DFT results

1. Cu3TaS3Te in R3m, +1.12% shear strain between [0001] and [1-100]: DFT-HSE06 average distance from each atom to its closest neighbor 2.358 Å, smallest first-neighbour distance of copper 2.347 Å, longest Cu–neighbour distance in the first coordination sphere 2.872 Å
2. BaAg2SiSe4 in I-42m: DFT-PBEsol (remark: doubtful: the gap is so narrow that the bands may be crossed or inverted) theoretical E_g (direct) 0.877 eV
3. ScPt7 in Fm-3m: DFT-HSE06 incompressibility 241 GPa
4. Ni6In5Sn in R32, +1.5% shear strain between [0001] and [1-100]: AM05 theoretical E_gap 0.00 eV
5. AsNS2F6 in C2/m, at 1 GPa: PET-OMat-S+D3(BJ) (machine-learned potential) lowest optical phonon frequency at Γ (imaginary shown as negative) 55.24 1/cm
6. AgY2ScC in P4/mmm: r2SCAN+SOC formation energy from the elements -0.41 eV atom⁻¹
7. KNaCdO2 in C2/m: DFT-HSE06 lowest optical phonon frequency at Γ (imaginary shown as negative) 57.12 1/cm
8. SnMoS3Te in P3m1: DFT-PBEsol (remark: doubtful: it includes the strain energy of another functional's geometry) formation energy from the elements -0.40 eV atom⁻¹
9. ZrTe2S6 in C2/m: TASK theoretical E_gap 1.50 eV
10. SnGe5P6 in Cm, at 1.5 GPa: HSE06+D3(BJ) cell volume per atom 20.7 Å3/atom
11. Pt2S2SeTe in Pm, +2.25% shear strain between [010] and [100]: r2SCAN+D3(BJ) (remark: without LO-TO splitting) highest Γ-point phonon frequency 308 1/cm
12. RbNaPtH2 in R3m: MACE-MPA-0+D3(BJ) (machine-learned potential) incompressibility 20 GPa
13. LiMn3S4F2 in P-3m1, -2% uniaxial strain along [11-20]: r2SCAN+rVV10 cell volume per atom 15.7 Å3/atom
14. Fr2WOCl5 in I4mm, +2% biaxial strain in the (001) plane: SG4 (remark: doubtful: the average over energy may be far from the value at the Fermi level itself, and can even change the other way) electronic density of states near the Fermi level (within about 0.2 eV) 0.535 states/eV per atom
15. Zr4RhCu in Cmmm: HSE03+SOC electronic density of states near the Fermi level (within about 0.2 eV) 0.479 states/eV per atom
16. SrRu2Ga3 in P6/mmm: OFR2 formation energy from the elements -0.30 eV atom⁻¹
17. Sn2Si3 in C2/m: DFT-r2SCAN cell volume per atom 25.4 Å3/atom
18. B4P3N in Imm2, +1% biaxial strain in the (010) plane: GFN1-xTB (tight binding) energy relative to the unstrained structure 5.558 meV atom⁻¹, mean in-plane stress (negative in compression) 6.177 GPa
19. Mg2Zn4S5Se in P3m1: MACE-MPA-0 (machine-learned potential) (remark: without LO-TO splitting) highest Γ-point phonon frequency 375 1/cm
20. Nb3Au in Pm-3n, -0.5% biaxial strain in the (110) plane: DFT-HSE06 (remark: without LO-TO splitting) highest Γ-point phonon frequency 189 1/cm
21. YSc2InN4 in P4mm, +2.25% biaxial strain in the (001) plane: DFT-r2SCAN energy relative to the unstrained structure 12.77 meV atom⁻¹, mean in-plane stress (negative in compression) 7.133 GPa
22. SrCaCl2Br2 in P-1: DFT-HSE06 theoretical E_gap 6.20 eV
23. Ba2SiAl in R3m: HISS theoretical E_gap 0.00 eV
24. LaPt5Al2 in I4/mmm: DFT-HSE06 (remark: without LO-TO splitting) highest Γ-point phonon frequency 342 1/cm